DFT results

compound & space group & case & method & remark & work function [eV] & observed \\
\hline
hcp silver & - & (11$\bar{2}$0) slab, 4.3 Å thick & GGA-PBE & - & 4.32 & Ag (Fm-3m): work function = 4.74 eV \\
PtZrGe$_2$ & Pmn2$_1$, #31 & (100) slab, 8.2 Å thick & GGA-PBE & - & 4.09 & - \\
GeSb2SeTe3 & R3m & sheet, 2 layers & optB88-vdW & doubtful & 5.46 & - \\
Al$_3$Hf$_2$ & Fdd2, #43 & (100) slab, 7.1 Å thick & GGA-PBEsol & - & 4.00 & - \\
copper monosulfide (CuS) & Cmcm, #63 & (001) slab, 13.2 Å thick & GGA-PBE & - & 3.02 & - \\
CsCl-type CoFe & - & (110) slab, 16.1 Å thick & GGA-PBE & - & 4.82 & - \\
Ti6CN5 & C2/m & (100) surface, 9.0 Å film & GGA-PBEsol & - & 2.92 & - \\
MoTaN$_2$ & P$\bar{3}$m1, #164 & (10$\bar{1}$0) slab, 7.5 Å thick & PBE+rVV10L & - & 4.47 & - \\
vanadium monoselenide (VSe) & P6$_3$/mmc, #194 & (10$\bar{1}$0) slab, 15.8 Å thick & GGA-PBEsol & - & 4.58 & - \\
TiCu$_2$Co & P4mm, #99 & (110) slab, 8.6 Å thick & r²SCAN & - & 4.61 & - \\
TiZrHfN$_3$ & Imm2, #44 & (010) slab, 9.0 Å thick & revPBE & - & 2.16 & - \\
Al$_2$CaGe$_2$ & P$\bar{3}$m1, #164 & (11$\bar{2}$0) slab, 6.3 Å thick & PBEsol+D3(BJ) & doubtful & 4.08 & - \\
Mo$_3$Nb$_2$ & C2/m, #12 & (100) slab, 6.5 Å thick & r²SCAN & - & 4.00 & - \\
FeCoNi & Imm2 & (010) surface, 5.3 Å film & GGA-PBEsol & - & 4.77 & - \\
manganese monogermanide (MnGe) & P2$_1$3, #198 & (001) slab, 6.9 Å thick & RPBE & - & 4.16 & - \\
Nb$_4$CN$_2$ & I$\bar{4}$m2, #119 & (100) slab, 4.4 Å thick & GGA-PBEsol & - & 3.36 & - \\
OsSnS & Pmn21 & (100) surface, 4.6 Å film & GGA-PBEsol & - & 4.37 & - \\
CuZrSiAs & P4/nmm, #129 & (100) slab, 3.6 Å thick & GGA-PBEsol & - & 4.76 & - \\
NbSiAs & - & (100)-oriented slab, thickness t ≈ 10 Å & GGA-PBE & - & 4.43 & - \\
Ti2AgCu & P4mm & (110) surface, 8.9 Å film & DFT-LDA & - & 4.56 & - \\
GaAu & Pnma, #62 & (001) slab, 9.5 Å thick & GGA-PBE & - & 4.24 & - \\
Hf4CN3 & C2/m & (010) surface, 8.0 Å film & r²SCAN & - & 3.37 & - \\
titanium monosilicide (TiSi) & Cmmm, #65 & (010) slab, 10.3 Å thick & GGA-PBEsol & - & 3.73 & - \\
tetragonal tin monophosphide & - & (100) slab, 5.7 Å thick & PW91 & - & 4.80 & - \\